## ordered Cs0.5Rb0.5BrF2 [R-3m, rhombohedral]
PET-MAD-S 1.6 (machine-learned potential) results
bulk elastic modulus: 19 GPa

## MnLaSbO6 [P312, trigonal]
DFT-r2SCAN results
directional harmonic mean hole mass ⟨1/mh*⟩⁻¹: 2.812 m_0
max. atomic spin moment ms: 2.648 μ_B
μ_orb of the most magnetic element: -0.018 μ_B

## CoZrGe [Pnma, orthorhombic], +1% uniaxial strain along [010]
DFT-r2SCAN results
density of states N(E) averaged over approximately EF ± 0.4 eV: 0.676 states/eV per atom
energy difference ΔE with respect to the unstrained lattice: 1.056 meV atom⁻¹
σ_uniaxial (tensile > 0): 1.989 GPa

## cubic antiperovskite Ca3GeO [Pm-3m], +3% biaxial strain in the (001) plane
mTASK results
strong optical absorption onset E_onset at 10 μm⁻¹: 1.765 eV
reflectance at 589 nm: 27.72 %
real part of the complex refractive index at 589 nm: 3.069
extinction coefficient at 589 nm: 0.654
real part of the complex refractive index at 193 nm: 0.939
extinction coefficient at 193 nm: 1.594